According to TASK, C on O's site with added H near the interface of amorphous HfO2 on amorphous InGa3Zn2O8 (1.9 Å into the amorphous InGa3Zn2O8 from interface 1) (remark: one site in one model; a metastable level in HSE06; the glass itself may hold the carrier; the same calculation in HSE06 missed its lab check) has a thermodynamic transition level ε(0/-1) relative to the valence band maximum of amorphous InGa₃Zn₂O₈ of 1.80 eV.

At the HSE06 level, O_i point defect near the interface of a-Al₂O₃ on a-InGa₃Zn₂O₈ (at a depth of 2.4 Å in amorphous Al₂O₃ from interface 1, bonded to 3 Al + 1 O for q = 0 and to 4 Al for q = -2) (remark: one site in one model; this method missed its lab check) shows a thermodynamic transition level ε(0/-2) relative to the valence band maximum of amorphous InGa₃Zn₂O₈ of 2.35 eV, an EC − Et (0/-2, a-InGa₃Zn₂O₈) of 0.51 eV, a thermodynamic transition level ε(0/-2) relative to the valence band maximum of amorphous Al₂O₃ of 2.05 eV and an EC − Et (0/-2, a-Al₂O₃) of 3.39 eV.